Simulation summary

## L12 Pt$_3$In (111) surface (space group Pm$\bar{3}$m, no. 221), slab thickness = 9.2 Å
DFT (r2SCAN) results
work function: 4.92 eV

## RuIr4 (space group R-3m), (10-11) surface, 7.0 Å film
DFT (r2SCAN) results
work function: 5.21 eV

## tetragonal TaWSi$_4$ (110) surface (space group P4/mmm, no. 123), slab thickness = 9.1 Å
hybrid DFT (HSE06) results
work function: 4.23 eV

## orthorhombic Ta$_{11}$Nb (010) surface (space group Cmmm, no. 65), slab thickness = 7.0 Å
DFT (PBEsol) results
work function: 4.89 eV

## Sc$_2$PtPd, (110)-cut slab, ca. 9 Å thick, outermost palladium exchanged for ruthenium
mBEEF results
work function: 4.00 eV

## Zr3MoAl2N2 (space group P3m1), (11-20) surface, 4.8 Å film
hybrid DFT (HSE06) results
work function: 3.36 eV

## triclinic Pd$_7$Cu$_4$In (001) surface (space group P$\bar{1}$, no. 2), slab thickness = 13.2 Å
hybrid DFT (HSE06) results
work function: 4.77 eV

## rhombohedral BaCaIrGa (11$\bar{2}$0) surface (space group R3m, no. 160), slab thickness = 4.3 Å
DFT-LDA results
work function: 2.13 eV

## cubic TiRu$_2$Si (110) surface (space group Fm$\bar{3}$m, no. 225), slab thickness = 18.9 Å
DFT (r2SCAN) results
work function: 4.33 eV

## Sc5ZrRu6 (space group Immm), (001) surface, 20.2 Å film
HISS results
work function: 4.03 eV

## orthorhombic La$_2$PdAs (110) surface (space group Cmcm, no. 63), slab thickness = 8.1 Å
v2-sregTM results
work function: 2.49 eV

## hexagonal Hf$_2$Co$_3$Ge (10$\bar{1}$0) surface (space group P6$_3$/mmc, no. 194), slab thickness = 8.6 Å
DFT (PBEsol) results
work function: 4.11 eV

## Ca2Pt2Ge (space group Fdd2), (100) surface, 9.7 Å film
HSE12s results
work function: 3.49 eV

## tetragonal Zr$_2$TiZn$_3$ (101) surface (space group P4/mmm, no. 123), slab thickness = 6.1 Å
DFT (PBEsol) results
work function: 3.89 eV

## tetragonal Hf$_2$MoRu (110) surface (space group P4/mmm, no. 123), slab thickness = 11.4 Å
mBEEF results
work function: 4.26 eV

## cubic CmO$_2$ (110) surface (space group Fm$\bar{3}$m, no. 225), slab thickness = 9.5 Å
DFT (PBEsol) results
remark: doubtful
work function: 4.42 eV

## tetragonal WNi$_3$Zn$_2$ (101) surface (space group P4/mmm, no. 123), slab thickness = 7.7 Å
r2SCAN+SOC results
work function: 4.46 eV

## tetragonal LaY$_4$Ag (110) surface (space group P4/mmm, no. 123), slab thickness = 10.1 Å
hybrid DFT (HSE06) results
work function: 2.80 eV

## Ca$_5$PdAu$_4$, (110)-cut slab, ca. 8 Å thick, outermost gold exchanged for copper
hybrid DFT (HSE06) results
work function: 2.80 eV

## RhSn4 (space group P4/nbm), (100) surface, 12.6 Å film
HSE12 results
work function: 4.28 eV

## rhombohedral InTeS$_2$ (11$\bar{2}$0) surface (space group R$\bar{3}$m, no. 166), slab thickness = 3.8 Å
r2SCAN+D3(BJ)-ATM results
remark: doubtful
work function: 5.42 eV

## CuAu-type LiBi (110) surface, slab thickness = 21.3 Å
vdW-DF-C09 results
work function: 3.65 eV

## IrRhZnSn, (110)-cut slab, ca. 9 Å thick, outermost iridium exchanged for platinum
rev-vdW-DF2 results
work function: 5.03 eV

## Fe3Al (space group P63/mmc), (10-11) surface, 9.0 Å film
hybrid DFT (HSE06) results
work function: 4.04 eV

## hexagonal Mn$_3$Ge (0001) surface (space group P6$_3$/mmc, no. 194), slab thickness = 8.2 Å
DFT (r2SCAN) results
remark: doubtful
work function: 4.52 eV

## U2Ni2Sn (space group P4/mbm), (100) surface, 10.0 Å film
DFT (PBEsol) results
work function: 3.52 eV

## cubic ScAuCuGa (110) surface (space group F$\bar{4}$3m, no. 216), slab thickness = 8.9 Å
EV93 results
work function: 3.48 eV

## trigonal BaSrZn$_2$Sn$_2$ (11$\bar{2}$0) surface (space group P$\bar{3}$m1, no. 164), slab thickness = 9.2 Å
DFT (PBEsol) results
work function: 3.24 eV

## hexagonal MoAs (11$\bar{2}$0) surface (space group P$\bar{6}$m2, no. 187), slab thickness = 8.3 Å
DFT (PBEsol) results
work function: 4.58 eV

## Sr$_2$CuGe$_2$, (010)-cut slab, thickness: approx. 9 Å, indexing: ordered cell, substitution: La for outermost Sr
DFT (r2SCAN) results
work function: 3.07 eV

## Zr$_3$S$_5$Te, Br-for-S substitution (Br$_\text{S}$) (site 1 of 2) in a sheet, substituted fraction x = 1/20
hybrid DFT (HSE06) results
work function: 5.10 eV

## K$_2$PdS$_2$, (100)-cut slab, ca. 9 Å thick, outermost potassium exchanged for sodium
hybrid DFT (HSE06) results
remark: doubtful: this k-mesh is coarse for a metal
work function: 3.18 eV